Task: estimate the the study of doping limits (r2SCAN+rVV10, against HSE06's band edges) result for silver metagermanate (Ag2GeO3) (P212121).
Answer: depth of the n-type pinning level below the bottom of the conduction band -0.45 eV and p-type doping limit above the VBM -0.53 eV

Q: What does the study of doping limits (r2SCAN, against HSE06's band edges) give for CuCdGaTe3 (Cm)?
A: The depth of the n-type pinning level below the bottom of the conduction band is 0.22 eV and the p-type doping limit above the VBM is -0.15 eV.

Q: What does the study of doping limits (r2SCAN, against HSE06's band edges) give for stannite CuZn2GaSe4?
A: The depth of the n-type pinning level below the bottom of the conduction band is 0.54 eV and the p-type doping limit above the VBM is 0.26 eV.

Task: estimate the the study of doping limits (r2SCAN, against HSE06's band edges) result for ordered BeSe0.5S0.5 (P-4m2).
Answer: depth of the n-type pinning level below the bottom of the conduction band 0.016 eV and p-type doping limit above the VBM -0.48 eV

Task: estimate the the study of doping limits (r2SCAN+rVV10, against HSE06's band edges) result for magnesium indium telluride (MgIn2Te4) (I-4).
Answer: depth of the n-type pinning level below the bottom of the conduction band 0.436 eV and p-type doping limit above the VBM 0.81 eV

Task: estimate the the study of doping limits (r2SCAN, against HSE06's band edges) result for Cu2Ga2TeSe3 (C2).
Answer: depth of the n-type pinning level below the bottom of the conduction band 0.45 eV and p-type doping limit above the VBM -0.19 eV

Task: estimate the the study of doping limits (r2SCAN, against HSE06's band edges) result for MgIn2GeN4 (I-42m).
Answer: depth of the n-type pinning level below the bottom of the conduction band -1.16 eV and p-type doping limit above the VBM 1.32 eV

Q: What does the study of doping limits (r2SCAN, against HSE06's band edges) give for monoclinic indium tantalate?
A: The depth of the n-type pinning level below the bottom of the conduction band is 0.59 eV and the p-type doping limit above the VBM is 2.03 eV.